formula & space group & method & remark & energy relative to the composition-weighted average of Ti3Ni2Zn and Hf3Ni2Zn in their P4/mmm forms [meV/atom] \\
\hline
HfTi5Ni4Zn2 & I4/mmm & PET-OMat-S (machine-learned potential) & doubtful: the cell and its end members may not have kept one structure & -4.368 \\